DFT-r2SCAN gives ZnPbO3 in R32 (R32 order with 57% unlike pairs) a ΔE relative to the R3c configuration of 11.73 meV atom⁻¹.